We ran RPBE on diffusion of the Ru self-interstitial along the coincidence interface of RuAl(110) with Ta-terminated WC-type TaN(0001) (coincidence-site match of 6:10 surface cells, θ = 24.7°, TaN strain 1.6%, -0.5%) (remark: the same calculation in r2SCAN missed its lab check; an idealized interface) and found that its migration barrier E_m, [001] direction is 1.12 eV, its migration barrier E_m, [1-10] direction is 1.12 eV, its excess migration barrier over bulk for the easiest direction is 1.06 eV and its migration barrier in the easiest direction minus the bulk's, plus the segregation energy is -0.49 eV.
When sodium diffusing by the vacancy mechanism in Mo (space group Im-3m, no. 229) (replacing molybdenum, with a molybdenum-site vacancy as its partner) is calculated with PBEsol on r²SCAN geometries (remark: not checked against measurements), the activation energy for migration in three dimensions is 1.30 eV, the E_saddle,max (solute hops) − E_min (solute–vacancy pair) is 0.31 eV and the vacancy–solute binding energy, positive for attraction is 0.28 eV.
We ran r2SCAN meta-GGA on Ru migration by the vacancy mechanism in fluorite-type CoSi2 (space group Fm-3m) (path: the lowest for long-range travel, on Co's site, paired with a vacancy of Co) (remark: not checked against measurements) and found that its barrier height for migration is 2.40 eV.
When V_{Ni}-mediated Pd_{Ni} diffusion in MnP-type NiSi (space group Pnma, no. 62) (path: the lowest for long-range travel) is calculated with RPBE (remark: not checked against measurements), the barrier height for migration is 2.33 eV.
When the W adatom on Si-terminated W5Si3-type W5Si3(100) (ideal cut, lowest-energy termination) is calculated with RPBE (remark: the same calculation in r2SCAN missed its lab check on pure metals' adatoms; may include the magnetism of the slab's underside; uses lower magnetic states in which it wasn't relaxed), the hopping barrier along [001] is 1.53 eV and the ΔE_f + ΔE_m for diffusive transport along [001], stoichiometric crystal at 300 °C is 2.14 eV.
We ran r2SCAN meta-GGA on Mn_{i} diffusion in titanium carbide (TiC) (space group Fm-3m, no. 225) (remark: not checked against measurements) and found that its activation energy for migration in three dimensions is 0.86 eV and its formation energy of the highest transition state for Mn migration, referenced to bulk Mn is 7.15 eV.
We ran RPBE on diffusion of a vacancy on the Al sublattice along the Σ3 [1-10] symmetric tilt GB with a (112) boundary plane in CsCl-type IrAl (remark: not checked against measurements) and found that its migration barrier E_m, [1-10] direction is 1.84 eV, its migration barrier E_m, [11-1] direction is 2.40 eV, its excess migration barrier over bulk for the easiest direction is -0.38 eV and its migration barrier in the easiest direction minus the bulk's, plus the segregation energy is -0.01 eV.
When V_{Ir}-mediated Al_{Ir} diffusion in face-centered cubic Ir (path: the lowest for long-range travel) is calculated with r2SCAN meta-GGA, the barrier height for migration is 2.39 eV.
When V_{Al}-mediated Ge_{Al} diffusion in sapphire (Al2O3) (path: the lowest for long-range travel within one plane, charge -2) is calculated with HSE06 hybrid DFT (remark: not checked against measurements), the barrier height for migration is 2.31 eV.
When the silicon monovacancy on the mixed ruthenium–silicon termination of CsCl-type RuSi(211) (surface reconstruction not considered) is calculated with DFT (PBEsol) (remark: the same calculation in r2SCAN missed its lab check on pure metals' adatoms; this ideal face wouldn't be stable in equilibrium), the hopping barrier along [01-1] is 1.35 eV, the ΔE_f + ΔE_m for diffusive transport along [01-1], stoichiometric crystal at 300 °C is 3.34 eV, the E_m⊥, migration barrier perpendicular to the [01-1] direction is 2.46 eV and the activation energy for diffusion perpendicular to [01-1] (formation + migration), stoichiometric crystal at 300 °C is 4.45 eV.
When W_{i} diffusion in 2H-AlN (path: the lowest for long-range travel within one plane, charge +2) is calculated with HSE06 hybrid DFT (remark: not checked against measurements), the barrier height for migration is 2.12 eV and the volume of migration, defined as +∂E_m/∂p is 6.8 Å^3.
When diffusion of a vacancy on the Al sublattice along the Σ3 [1-10] symmetric tilt GB with a (111) boundary plane in CsCl-type RhAl is calculated with DFT (PBEsol) (remark: not checked against measurements), the migration barrier E_m, [1-10] direction is 1.98 eV, the migration barrier E_m, [11-2] direction is 1.98 eV, the excess migration barrier over bulk for the easiest direction is -0.17 eV and the migration barrier in the easiest direction minus the bulk's, plus the segregation energy is -1.11 eV.